Simulation summary

| crystal | symmetry | theory | E_f [eV/atom] |
|---|---|---|---|
| PbBi2TiO6 | No. 36 | r2SCAN | -1.9 |
| Mn2Al3Si2 | No. 139 | r2SCAN | -0.2 |
| BaTiS2 | P21/m | r2SCAN | -1.9 |
| LiFeF4 | No. 60 | HSE06 | -2.8 |
| La4Co2O9 | No. 5 | r2SCAN+U | -2.9 |
| NdSn4As5 | No. 166 | r2SCAN | -0.3 |
| Na2PtH4 | No. 139 | PBE | -0.4 |
| RhTeI | F-43m | r2SCAN+D4 | -0.4 |
| RbCdGeAs2 | No. 2 | r2SCAN+rVV10 | -0.4 |
| RbAl2AsO6 | No. 162 | r2SCAN+rVV10 | -2.5 |
| Ba2ZnBi2 | No. 72 | r2SCAN+rVV10 | -0.9 |
| SrAlO(BO3) | No. 62 | r2SCAN | -3.1 |
| Ba2AgP | Fm-3m | HSEsol | -0.7 |
| CaMn2Cl6 | No. 58 | r2SCAN+U | -2.0 |
| Co4Be3P | No. 123 | r2SCAN | -0.4 |
| GdZnON | R-3m | r2SCAN+rVV10 | -1.9 |
| SrAuGaGe2 | No. 107 | r2SCAN | -0.5 |
| Ca4U2O9 | C2/c | r2SCAN | -3.4 |
| Na2CoO3 | No. 63 | r2SCAN | -1.4 |
| SrNi12B6 | No. 166 | PBE | -0.3 |
| CaY2Co2Ni7 | R-3m | r2SCAN | -0.2 |
| IrTeI | No. 62 | r2SCAN+rVV10 | -0.2 |
| NiCrO3 | No. 148 | r2SCAN | -1.8 |
| PbSbO2I | No. 63 | HSE06 | -1.1 |
| SrP2N4 | No. 44 | r2SCAN | -1.0 |
| 3R-AgCrO2 | - | r2SCAN | -1.7 |
| YCoGa2 | No. 63 | r2SCAN | -0.5 |
| CaPt2Ge2 | No. 129 | r2SCAN | -0.8 |
| CsCdAlSe3 | No. 20 | r2SCAN | -1.1 |
| Cs2HgPt2Se4 | No. 69 | r2SCAN | -0.7 |
| Eu3Pd4As4 | No. 47 | r2SCAN | -1.0 |
| YAgAs | No. 129 | r2SCAN | -1.1 |